We ran GGA-PBEsol on a single Sb adatom on monolayer 1T-SnS2 (unreacted with the surface) (remark: the same calculation in r2SCAN+rVV10 missed its lab check) and found that its adatom adsorption energy vs. free atom, sign chosen so that positive means bound is 1.55 eV.
We ran PBEsol ΔSCF on r2SCAN+rVV10 geometries on an F atom (bonded to S; one of 5 alike) of intact adsorbed SF6 on pristine monoclinic ZrO<sub>2</sub>(-111) (surface coverage 0.75 nm⁻²) (remark: not checked against measurements; less sure, as electrons probably drifted into a level that the hole pulls down) and found that its F 1s XPS chemical shift referenced to the F atom bonded to S in the free SF<sub>6</sub> molecule is -0.55 eV.
When an O atom (bonded to 1 In, 2 Ga and 1 Zn; 3.58 Å from the defect) at an O vacancy (charge +2; the missing O was bonded to 2 In and 1 Ga; nearest metals In at 2.3 Å, Ga at 2.7 Å, In at 2.8 Å, Ga at 3.1 Å and Ga at 3.3 Å) in amorphous phase of In-Ga-Zn-O with 1:4:1 cation stoichiometry is calculated with HSE06 on r2SCAN geometries (remark: such values missed their lab check; a learned potential made the glass), the ¹⁷O QCC (C_Q) is -4.58 MHz.
We ran ωB97M-V/SMD//B3LYP-D4 on the aqueous oxidation of the Si-H bond of Si(CH3)3-H (a cluster model of hydrogen-rich SiC or SiCO) by H2O2 (microsolvated by 3 additional waters, 1 mol/L etchant, concerted oxidation) (remark: this method missed its lab check; probably too high, as this functional overestimates saddles with a long O-O bond) and found that its electronic energy of the transition state relative to the separated reactants (Si-O forms, H-O forms, Si-H breaks, O-O breaks and 4 H transfers) is 125.5 kJ/mol.
When the H<sub>i</sub>-V<sub>In</sub> complex in ZB indium phosphide (charge -1, spin 1/2, about Cs symmetry, nucleus: In with 4 P at 2.54 to 2.57 Å, 2.56 Å from the atom with the most spin, mean of 2 alike) is calculated with HSE (remark: the isotropic part lacks core polarization), the Fermi contact hyperfine parameter a of ¹¹⁵In is -100 MHz and the b(¹¹⁵In) (A∥ = a + 2b) is -2.66 MHz.
When the etch step *Ga + *OH + HI(g) → *Ga-I + H2O(g) (HI turning OH into H2O) on hydroxylated β-Ga2O3(010), with 5.8 terminal OH and 5.8 bridging OH per nm² (1.37 nm² cell) is calculated with r2SCAN+rVV10 (remark: the saddle covers only a later part of the step; so low a frequency is only rough), the lower bound on the magnitude of the TS imaginary frequency is 30 cm⁻¹.
We ran LAK on r2SCAN geometries on an O atom (of a hydroxyl; neighbours Zn at 2.00 Å (which has 3 O), In at 2.14 Å (5 O); H at 0.963 Å; 0.96 Å from the defect) at interstitial H (charge -1; as a hydroxyl; nearest metals Zn at 2.6 Å, In at 2.7 Å, Ga at 3.4 Å, Ga at 3.5 Å and Zn at 3.6 Å) in underdense amorphous InGaZnO<sub>4</sub> of density 5.24 g/cm³ (remark: such values missed their lab check; a learned potential made the glass; metals trap two of the electrons, and in HSE06 such forms are almost never as stable as charge +1; includes a lasting rearrangement of the glass) and found that its ¹⁷O QCC (C_Q) is -7.08 MHz and its EFG asymmetry parameter η is 0.60.
When a 6-layer stack of BN in Ab Bc Ca Bc Ab Bc stacking (stacking listed bottom to top, anions in uppercase) is calculated with rev-vdW-DF2 with spin-orbit coupling (remark: not checked against measurements), the E<sub>v</sub>(K) vs. top-surface vacuum level is -5.905 eV, the VBM weight on layer 1 from the bottom is 100 %, the VBM weight on layer 2 from the bottom is 0.00 %, the VBM weight on layer 3 from the bottom is 0.00 %, the VBM weight on layer 4 from the bottom is 0.00 % and the VBM weight on layer 5 from the bottom is 0.00 %.
When an O atom (bonded to 2 Ga and 1 Zn; 3.07 Å from the defect) at an O vacancy holding two H (charge 0; as two H on metals; the missing O was bonded to 1 Ga and 3 Zn; nearest metals Zn at 1.7 Å, Zn at 2.0 Å, Ga at 2.3 Å, Zn at 2.9 Å and Ga at 3.2 Å) in amorphous In-Ga-Zn oxide (In:Ga:Zn = 1:3:2) is calculated with HSE06 on r2SCAN geometries (remark: such values missed their lab check; a learned potential made the glass), the ¹⁷O QCC (C_Q) is 6.59 MHz.
When an ordered monolayer of the sulfonic acid C18H38O3S (R-SO3H → RSO3* + ½ H2, R = octadecyl) on bare Pt(111) (4.28 molecules per nm², 2 per cell) is calculated with rev-vdW-DF2 (remark: this kind of calculation missed its lab check; such tilts were far too large; includes a rearrangement of the surface), the average tilt of the tails away from the perpendicular to the surface is 42 deg.
When the band of the O-H stretch of weakly hydrogen-bonded OH bonded to Hf and Si (one mode per cell) at the reacting site after the step Ga-O-H* + HfCl4 → Ga-O-HfCl3* + HCl (earlier: GaMe3 binds at O-H and loses Me as CH4, then H2O replaces the grafted group's Me with OH, releasing CH4 (twice)) on α-cristobalite SiO<sub>2</sub>(101) surface with 4.9 single silanol groups per nm² (1.6 nm² surface cell) is calculated with rev-vdW-DF2 (remark: not checked against measurements; the product may have lower forms), the IR intensity per cell with the field normal to the surface is 12 km/mol.
We ran rev-vdW-DF2 on a bilayer of α-In2Se3-type Ga2Te3 (fourfold side down) on α-In2Se3-type Ga2Te3 (fourfold side up) in AcBbA AcCbA stacking (stacking listed bottom to top, anions in uppercase) (remark: not checked against measurements; rough, as the gap is nearly or fully closed; a layer's own planes slip at some shifts, so it may keep its form only by symmetry; sensitive to the choice of valence shells) and found that its energy relative to AcBbA BaAcB stacking is 89.77 meV per unit cell and its interlayer spacing d (between the facing atomic planes) is 4.218 Å.